DFT results

Formula, System, Theory, Remark, Result
a shorted capacitor of wurtzite Al0.67Sc0.33N (0001) between Ti-ended TiN(111) electrodes, "8 cation planes thick, ordered alloy with zigzag chains of the rarer cation, rock-salt TiN strained to fit the film, single domain, with 1/3 O added for each outermost cation at its top interface, at the bottom electrode", r2SCAN+rVV10, "this method missed its lab check; the electrode is strained by up to 5.6%; an interface reacted; sensitive to spin; carriers spilled into the film in r2SCAN+rVV10, so barriers and fields reflect a pinned band edge, not the interface; includes any change in the interface's bonding", change in the electron barrier on polarization switching (pointing away from the electrode minus toward it) -1.15 eV; effective screening length -0.043 Å
a shorted capacitor of polar (Pca21) Hf0.5Zr0.5O2 (111) between Ru(0001) electrodes, "6 cation planes thick, ordered alloy, hcp Ru strained to fit the film, abrupt single-domain model, polarization counted from cubic fluorite, with Sn in place of all the outermost cations at its top interface, at the top electrode", RPBE on r2SCAN+rVV10 geometries, the same calculation in r2SCAN+rVV10 missed its lab check; includes any change in the interface's bonding, change in the electron barrier on polarization switching (pointing away from the electrode minus toward it) 0.30 eV